We ran DFT-HSE06 on a (11-20)-oriented AlLuMgO4 surface in R3m (5.0 Å thick layer) and found that its ionization energy is 6.2 eV.

When a neutral yttrium-on-scandium antisite (Y_Sc) (site 1 of 2) in Sc7YN8 in Fm-3m (supercell size: 32 atoms, reference: pure elements) is calculated with optB88-vdW (remark: doubtful: it includes the strain energy of another functional's geometry), the formation energy is 0.8 eV.

When a (001)-oriented bcc V surface (7.4 Å thick layer) is calculated with MEAM (force field), the surface energy is 2.7 J/m2. Experiment gives V (bcc, Im-3m) a mean surface energy of 2.5 J/m².

When a (100)-oriented NiMgO3 surface in Pnma (7.7 Å thick layer) is calculated with r2SCAN+rVV10, the electron affinity is 6.4 eV.

We ran MS1 on Ga3FeSc4 in P4/mmm and found that its density of states within about 0.4 eV of the Fermi level is 0.373 states/eV per atom.

When a (0001)-oriented BiYO3 surface in R-3 (19.7 Å thick layer) is calculated with MS1, the ionization energy is 6.2 eV.

We ran DFT-HSE06 on PdSc6Si2 in P-62m (remark: doubtful: it includes the strain energy of another functional's geometry) and found that its formation energy is -0.7 eV/atom.

When a neutral Co vacancy in YCoSb2 in P4/nmm (32-atom cell, from the pure elements) is calculated with DFT-r2SCAN (remark: doubtful), the formation energy is -0.3 eV.

When BeP2 in C2/c is calculated with DFT-r2SCAN, the lattice constant a is 10.05 Å, the lattice constant b is 10.05 Å, the lattice constant c is 7.916 Å, the density is 2.487 g/cm³, the mean distance to the nearest neighbour is 2.144 Å and the β of the conventional cell is 108.4 °. Experiment gives BeP2 (phase not stated) a density of 2.49 g/cm³.

We ran DFT-r2SCAN on BiSc3SeS5 in P21/m and found that its volume is 22 Å³/atom.

When the (110) surface of Y8C4Bi in C2/m (6.9 Å film) is calculated with DFT-HSE06 (remark: doubtful: it includes the strain energy of another functional's geometry), the surface energy is 1.2 J/m2.

When a (010)-oriented NiTaP surface in Pnma (3.6 Å thick layer) is calculated with DFT-r2SCAN, the work function is 4.6 eV.

We ran DFT-r2SCAN on a (100)-oriented ordered PbS0.25Te0.75 surface in C2/m (14.5 Å thick layer) and found that its surface energy is 0.4 J/m2.

We ran DFT-HSE06 on the (100) surface of PdAu2Al6 in Immm (6.3 Å film) and found that its work function is 4.6 eV.

When a (001)-oriented LaAsP surface in P21/c (10.1 Å thick layer) is calculated with DFT-HSE06, the electron affinity is 3.1 eV.

We ran DFT-r2SCAN on a scandium atom occupying a zirconium lattice site (Sc_Zr) (11-fold site) in Bi2AuZr6 in P31m (1 in every 18 substituted) and found that its substitution energy is -0.2 eV.

When a (010)-oriented HgCd3MgTe5 surface in Cm (9.2 Å thick layer) is calculated with DFT-PBEsol, the ionization energy is 5.3 eV.

We ran DFT-PBEsol on NiAl3Rh4Mo8 in I4/mmm and found that its volume is 14 Å³/atom.

When Nb2Ru in P-3m1 is calculated with DFT (LDA) (remark: doubtful: it includes the strain energy of another functional's geometry), the formation energy is -0.2 eV/atom.

We ran DFT-PBEsol on an iridium atom occupying a ruthenium lattice site (Ir_Ru) in AlRu2Nb in Fm-3m (1 in every 16 substituted) and found that its density of states within about 0.4 eV of the Fermi level is 0.265 states/eV per atom.

We ran rev-vdW-DF2 on BiCa2SbSe4F2 in Imma and found that its energy of mixing from CaBiSe2F and CaSbSe2F in the P4/nmm structure is 3.051 meV/atom.

We ran DFT-HSE06 on a neutral gallium vacancy (V_Ga) in GaTiF5 in C2/c (28-atom supercell) and found that its calculated widest gap near the Fermi level is 2.992 eV, its calculated gap between filled and empty levels is 1.962 eV, its net spin moment of the cell is 1 μB and its largest spin moment on one atom is 0.231 μB.

We ran DFT-PBEsol on Cu3TiS4 in P-43m and found that its density of states within about 0.4 eV of the Fermi level is 0.695 states/eV per atom.

We ran optB88-vdW on a neutral platinum-on-yttrium antisite (Pt_Y) (site 2 of 2) in Pt12TaY3 in P4/mmm (32-atom supercell) and found that its density of states within about 0.4 eV of the Fermi level is 0.632 states/eV per atom.